First-principles data

Q: What does r2SCAN+rVV10//rev-vdW-DF2 give for COH* dissociation to CO* + H* over the hexagonal MoSi2(10-11) surface with Si termination (remark: the same calculation in rev-vdW-DF2 missed its lab check)?
A: The activation barrier from the adsorbed reactant is 0.88 eV.